Calculated properties

[r2SCAN] AlN (P63mc), interstitial Li at the threading screw (c-type) dislocation, Burgers vector [0001], line along [0001], lowest core structure found, one defect per 10.0 Å of line (remark: this method missed its lab check in Si; the core shifts or is rebuilt, so it depends on the defects' spacing): dislocation binding energy for a Fermi level 1.18 eV above the valence band maximum, positive if attractive = 2.72 eV, dislocation binding energy for a Fermi level 3.33 eV above the valence band maximum, positive if attractive = 4.12 eV
[r2SCAN+rVV10] wurtzite-type Al0.67Sc0.33N(0001) capacitor with Ti-terminated TiN(111) electrodes at zero bias, 8 cation planes thick, ordered alloy with zigzag chains of the rarer cation, rock-salt TiN strained to fit the film, abrupt single-domain model, with 1/3 N removed and 1/3 O added for each outermost cation at its top interface (remark: not checked against measurements; the electrode is strained by up to 5.6%; such voltages were far off in lab checks, mostly with the wrong sign): built-in bias V_bi (TE minus BE electron barrier, D = 0) = -0.59 V
[PBEsol (partly with r2SCAN force constants) + T-matrix and Boltzmann transport] MgO (Fm-3m, #225), substitutional lead impurity at the magnesium site (Pb_Mg), defects of charge +2 at 1×10²⁰ cm⁻³, 300 K, single-mode relaxation time approximation, no scattering by free electrons or holes (remark: the same calculation in r2SCAN missed its lab check on dopants that give free carriers; the defect's scattering is probably a little low): frequency up to which the spectral thermal conductivity integrates to 50% of κ_lat = 6.9 THz, MFP below which phonons contribute 50% of the lattice thermal conductivity = 18 nm
[G0W0@ωB97X-D3(BJ)//ωB97X-D3(BJ)] gaseous Al(O)H, name: hydridooxoaluminium (remark: not checked against measurements): binding energy of the occupied level numbered 2 from the HOMO, degenerate sets counted once = 11.1 eV, binding energy of the occupied level numbered 3 from the HOMO, degenerate sets counted once = 15.0 eV, binding energy of the occupied level numbered 4 from the HOMO, degenerate sets counted once = 26.4 eV
[r2SCAN+rVV10] Q³ α-cristobalite SiO2(101) surface (4.9 SiOH nm⁻²), band of the Si-O stretch of OH bonded to Si (mixed with the bend of OH bonded to Si; motion of the slab's own bonds; the higher in wavenumber of 2 such; 6 modes per cell) at the reacting site before the step O-HfCl3* + Me2NNH2 → O-HfCl2(NHNMe2)* + HCl (earlier: HfCl4 binds at O-H and loses Cl as HCl), simulation cell of 1.6 nm²: average interatomic distance in the bonds that stretch = 1.625 Å, Cartesian force constant of the bonded pair projected onto the bond axis = 27.0 eV/Å², weight of the assigned motion in the band = 57 %
[HSE06+D3(BJ)] W on Hf's site near the interface of amorphous HfO2 on monolayer WS2, 2.2 Å into the amorphous HfO2 from interface 1, at a site bonded to 7 O (remark: one site in one model; one charge is only metastable; the defect moves or rebonds away from this site; not converged with the cell's size; its depth differs with its charge; this method missed its lab check): defect level (+1/0) above the valence band edge of monolayer WS2 = 2.37 eV, depth of the (+1/0) trap level below the conduction band edge of monolayer WS2 = -0.30 eV, (+1/0) charge transition level above the a-HfO2 VBM = 3.64 eV, (+1/0) charge transition level below the CBM of amorphous HfO2 = 1.91 eV, defect level (+1/-1) above the valence band edge of monolayer WS2 = 2.16 eV, depth of the (+1/-1) trap level below the conduction band edge of monolayer WS2 = -0.09 eV
[r2SCAN on r2SCAN+rVV10 geometries] OH-containing amorphous SiO2 (OH/Si molar ratio 1/6, cell composition Si36O75H6), reaction Si-O + H2S → Si-SH + H-O of one molecule with one Si-O bond, for one representative 1.59 Å Si–O bond, attacked Si coordinated by 4 O, leaving O by 2 Si, Si–O–Si angle 172° (remark: the same calculation in r2SCAN+rVV10 missed its lab check on reaction energies; the glass is a bond-switching model; the attacked bond doesn't fully break): E(product) − E(empty glass) − E(free molecule) = 1.99 eV
[HSE06] 4H-SiC, fluorine-vacancy pair (F_C–V_C), both on k sites of C, spin moment 1 μB in charge state +2 and 0 μB in charge state +1, metastable in charge state +1: (2+/+) charge transition level above the VBM = 1.34 eV, (2+/+) charge transition level below the CBM = 1.80 eV
[HSE06] hexagonal BN, oxygen-vacancy pair (O_N–V_B), at the measured lattice, charge 0, spin 1, about C2v symmetry, nucleus: B with 3 N at 1.44 to 1.45 Å, 3.7 Å from the atom with the most spin, mean of 2 alike, the lower in isotropic coupling's size of 2 such (remark: in a test radical the isotropic part was over 25% off the all-electron value): smallest-magnitude principal value of the ¹¹B hyperfine tensor = 3.74 MHz, middle ¹¹B hyperfine tensor eigenvalue (ordered by magnitude) = 3.90 MHz, principal ¹¹B hyperfine coupling constant with the largest absolute value = 6.08 MHz, core-polarization contribution to the ¹¹B isotropic hyperfine coupling constant = -0.30 MHz
[ωB97X-D3(BJ)] post-reactive complex in the gas-phase reaction of InCl3 with HBr to give InBrCl2 and HCl, singlet state: length of the In–Cl bond that is cleaved in the reaction = 2.76 Å, In-Cl MBO (bond broken on reaction) = 0.30, length of the H–Br bond that is cleaved in the reaction = 2.91 Å, H-Br MBO (bond broken on reaction) = 0.02, In–Br separation for the bond created by the reaction = 2.44 Å, Mayer bond order of the In–Br bond formed in the reaction = 0.98
[HSE06] •N≡Ga3 center near the interface of Si3N4 on GaN(1-100), located in GaN, interface 2 at a distance of 1.1 Å (remark: one site in one model; this method failed its lab check on Si and SiC): vertical charge transition level above the GaN VBM (charge 0 → -1) = 2.26 eV, E(q = -1, geometry of q = 0) − E(q = -1, relaxed geometry) = 0.70 eV, vertical charge transition level above the GaN VBM (charge -1 → 0) = 0.93 eV, E(q = 0, geometry of q = -1) − E(q = 0, relaxed geometry) = 0.63 eV, ΔQ (0/-1) = 1.8 amu^½ Å
[LAK on r2SCAN geometries] gallium zinc oxide (amorphous, 1 Ga per 1 Zn), O atom (bonded to 1 Ga and 3 Zn at 1.92 to 2.09 Å), quenched, defect-free, sample ID 5 (remark: such values missed their lab check; a learned potential made the glass): ¹⁷O quadrupole coupling constant (C_Q) = -2.42 MHz